Simulation summary

| Compound | Symmetry | Case | Theory | Remark | Result | measured |
|---|---|---|---|---|---|---|
| germanium carbide (GeC) | Cm | +1.2% [010] uniaxial strain | GFN1-xTB (tight binding) | - | density of states within about 0.2 eV of the Fermi level 0.172 states/eV per atom; energy relative to the unstrained cell 1.460 meV/atom; uniaxial stress, positive in tension 2.933 GPa | - |
| LaIr₅ intermetallic | P6/mmm | at the lattice parameters of LaCu₅ | vdW-DF-C09 | - | density of states within about 0.2 eV of the Fermi level 1.059 states/eV per atom | - |
| PdTe2 | P-3m1 | at 1 GPa | LDA | - | density of states within about 0.2 eV of the Fermi level 0.494 states/eV per atom | - |
| MnPtNi6 | P4/mmm | - | LDA | - | density of states within about 0.2 eV of the Fermi level 1.698 states/eV per atom; spin polarisation near the Fermi level -31.95 %; largest spin moment on one atom 3.008 μB | - |
| ruthenium tungsten oxide RuWO₅ | I4mm | - | LDA | - | density of states within about 0.2 eV of the Fermi level 0.728 states/eV per atom; largest spin moment on one atom 0.004 μB | - |
| TaPdGe | P4/nmm | - | revPBE | - | density of states within about 0.2 eV of the Fermi level 0.655 states/eV per atom | - |
| cubic magnesium stannide | - | - | WC | - | density of states within about 0.2 eV of the Fermi level 0.084 states/eV per atom | - |
| vanadium ruthenium silicide VRuSi | F-43m | - | PBEsol | - | density of states within about 0.2 eV of the Fermi level 1.482 states/eV per atom; mean Fermi velocity 2.315 10⁵ m/s; shear modulus (Hill average) 39.28 GPa; Young's modulus (Hill average) 110.6 GPa; elastic constant C11 238.6 GPa; elastic constant C12 179.3 GPa | - |
| Ni₂Pt₂GeSi₃ | Pm | (001) plane strained biaxially by +0.8% | PBE | - | density of states within about 0.2 eV of the Fermi level 0.305 states/eV per atom | - |
| WTaAg2 | Imm2 | at 12 GPa | PBE | doubtful: the cells may differ in a second way, such as a distortion that only some of them made, so their differences needn't come from the stated change | density of states within about 0.2 eV of the Fermi level 0.788 states/eV per atom; mean Fermi velocity 3.641 10⁵ m/s | - |
| ordered CaGa₀.₅In₀.₅ | Amm2 | - | PBEsol | - | density of states within about 0.2 eV of the Fermi level 0.469 states/eV per atom; mean Fermi velocity 5.699 10⁵ m/s | - |
| L12 AgPt₃ | Pm-3m | - | WC | - | density of states within about 0.2 eV of the Fermi level 0.870 states/eV per atom | - |
| zirconium tantalum tungsten carbide ZrTa₂WC₄ | Cmmm | (010)-plane biaxial strain: +3%, cell clamped out of plane | PBEsol | - | density of states within about 0.2 eV of the Fermi level 0.335 states/eV per atom | - |
| Ti | Im-3m | - | WC | - | density of states within about 0.2 eV of the Fermi level 2.287 states/eV per atom; mean Fermi velocity 2.970 10⁵ m/s | - |
| hcp lithium | - | -1% [11-20] uniaxial strain | PBE | - | density of states within about 0.2 eV of the Fermi level 0.492 states/eV per atom; mean Fermi velocity 7.649 10⁵ m/s; energy relative to the unstrained cell 0.088 meV/atom; uniaxial stress, positive in tension -0.085 GPa | - |
| Bi2FeAlO6 | P4/mmm | - | r2SCAN | - | density of states within about 0.2 eV of the Fermi level 0.121 states/eV per atom; spin polarisation near the Fermi level -34.65 % | - |
| Ag₂CuAl intermetallic | P4/mmm | 4 GPa | rSCAN | - | density of states within about 0.2 eV of the Fermi level 0.265 states/eV per atom; mean Fermi velocity 11.68 10⁵ m/s | - |
| ZrHfSe₃Te | - | nanosheet | RPBE | doubtful | density of states within about 0.2 eV of the Fermi level 0.128 states/eV per atom | - |
| tetragonal perovskite SRO | I4/mcm | - | PBE | - | density of states within about 0.2 eV of the Fermi level 0.462 states/eV per atom; spin polarisation near the Fermi level -27.50 %; largest spin moment on one atom 1.232 μB | SrRuO3 (perovskite, Pnma): ordered moment 1.4 μB (for Ru, neutron diffraction) |
| Ti2Ta2NbCo5 | P4/mmm | -1.5% biaxial strain in the (110) plane | PBEsol | - | density of states within about 0.2 eV of the Fermi level 1.153 states/eV per atom; mean in-plane stress, positive in tension -3.118 GPa | - |
| diplatinum silicide (Pt₂Si) | P6₃/mmc | 3 GPa | r2SCAN | - | density of states within about 0.2 eV of the Fermi level 0.380 states/eV per atom | - |
| niobium molybdenum arsenide NbMoAs₂ | Pmm2 | - | revTPSS | - | density of states within about 0.2 eV of the Fermi level 0.420 states/eV per atom; mean Fermi velocity 4.075 10⁵ m/s | - |
| Hf₄PtCd intermetallic | C2/m | - | PBE | - | density of states within about 0.2 eV of the Fermi level 0.605 states/eV per atom | - |
| Cd3B2Ge3C2 | P-6m2 | at 3 GPa | PBEsol | - | density of states within about 0.2 eV of the Fermi level 0.315 states/eV per atom | - |